{"compound": "Ni3Si (trinickel silicide)", "space_group": "Pm-3m", "system": "Y diffusing by the vacancy mechanism, occupying the Ni lattice site, associated with a missing Ni atom", "method": "optB86b-vdW on r²SCAN geometries", "remark": "not checked against measurements; activation energies built on it missed their lab check", "migration energy for three-dimensional diffusion [eV]": 1.89, "highest transition-state energy among the impurity hops, referenced to the ground-state impurity–vacancy complex [eV]": 1.89}
{"compound": "O vacancy with added 2 H near the interface of Hf0.5Zr0.5O2/SiO2 on Si(001)", "system": "0.1 Å into amorphous Hf0.5Zr0.5O2 from interface 2 = first SiO2/Hf0.5Zr0.5O2 boundary", "method": "DFT (r2SCAN)", "remark": "one site in one model; the defect moves or rebonds away from this site; includes a wider rearrangement of the stack; a lower state of another sort isn't counted; a lower structure may be missing; not checked against measurements", "binding energy (positive if bound) relative to 2 separate atoms of interstitial H 4.8 Å into the amorphous Hf0.5Zr0.5O2 (Fermi level at the VBM of Si) [eV]": 1.05, "binding energy (positive if bound) relative to 2 separate atoms of interstitial H 4.8 Å into the amorphous Hf0.5Zr0.5O2 (Fermi level at mid-gap of Si) [eV]": 1.05}
{"compound": "Si0.5Ge0.5(100)(2×1) with two H per dimer (one on each atom)", "system": "etch step (*Ge)(*Si)Ge(OH)2 + H2O(g) + H2O(g) → (*Si)Ge(OH)3 + *GeH + H2O(g) (H2O breaking the Ge-Ge back bond, with a second H2O as the proton's relay; once the site has reacted with 1 H2O), at the Ge (initially O 1.79/1.80 Å, Si 2.40 Å, Ge 2.44 Å) where the 2.44 Å bond breaks, 1.22 nm² cell area", "method": "RPBE//r²SCAN+rVV10", "remark": "r2SCAN+rVV10 missed its lab check on barriers; one random arrangement of the alloy", "intrinsic activation barrier (referenced to the adsorbed reactants) [eV]": 2.45, "ETS (relative to separated reactants) [eV]": 2.04, "E(TS) − E(adsorbed products) [eV]": 1.43}
{"compound": "ZnSnO3 (amorphous)", "system": "reaction Zn-O + NH3 → Zn-NH2 + H-O of one molecule with one Zn-O bond, one representative scissile bond (2.09 Å), attacked Zn centre bound to 4 O, leaving-group O bound to 2 Sn and 1 Zn at 95° and 140° to the scissile bond", "method": "transition-state theory on r²SCAN+rVV10", "remark": "not checked against measurements; a learned potential made the glass; other bonds change too; the search is unsure in glasses with a metal; no tunnelling or back reaction", "log10 of the rate constant in s⁻¹ from the pre-reaction complex at 400 °C": 9.7, "lg r at 400 °C (reaction frequency r per bond in s⁻¹, gas uptake equilibrated at 1 bar)": -9.7, "log10 of the rate constant in s⁻¹ from the pre-reaction complex at 900 °C": 11.3, "lg r at 900 °C (reaction frequency r per bond in s⁻¹, gas uptake equilibrated at 1 bar)": -3.6}